Compound; Space group; Case; Method; Remark; Result
Sn₆S₅Te; C2/m; constrained to the Pb₆S₅Te lattice; HSE; -; calculated lowest direct band-gap energy E_dir 0.172 eV
W3Pt6Co2Cu; Cmmm; -; EAM (force field); -; "polycrystalline transverse sound velocity 1.652 km s⁻¹; θD from elastic constants 227.0 K"
Y₂In₃Ga₃N₈; P3m1; constrained to the Sc₂In₃Ga₃N₈ lattice; DSH; -; calculated lowest direct band-gap energy E_dir 2.153 eV
BaSbAsO₆; P312; -; mBJ; -; calculated lowest direct band-gap energy E_dir 5.206 eV
Ba₂SrIn₂As₄; C2/m; -; PBE0; -; average volume per atom 30.3 Å³ per atom
Ca₂PdAu; Amm2; -; PET-OMAD-S (machine-learned potential); without LO-TO splitting; maximum zone-center phonon frequency (no LO-TO splitting) 206 cm^-1
MoTeS₄; P2/m; -; MN15-L; -; "N(E) within ~0.4 eV of EF 0.155 states/eV per atom; spin polarization P close to the Fermi level 74.75 %; highest spin magnetic moment among all atomic sites 2.261 Bohr magnetons"
MgCdSi₂As₄; I4̄; +2.4% axial strain along [110] at fixed cross-section; PET-MAD-S 1.6 (machine-learned potential); -; "strain energy Es 4.716 meV/atom; uniaxial stress σ (positive in tension) 2.562 GPa"
HgGa₂S₂Se₂; C2; P = 1 GPa; evGW0@r2SCAN; -; calculated bandgap 2.50 eV
SrLuAgSe₃; Cmcm; -; r2SCAN+D3(BJ)-ATM; -; hole conductivity effective mass (directional harmonic mean) 0.439 m_e
Sc₂H₂FBr₃; P3m1; -; rVV10; -; bulk elastic modulus 39 GPa
Pb₂MgS₃; P3̄m1; -; PET-OMat-S (machine-learned potential); -; "C44 41.49 GPa; Hill-averaged Poisson ratio 0.280; speed of sound (longitudinal, polycrystalline) 3.946 km s⁻¹; polycrystalline transverse sound velocity 2.182 km s⁻¹; θD from elastic constants 251.4 K"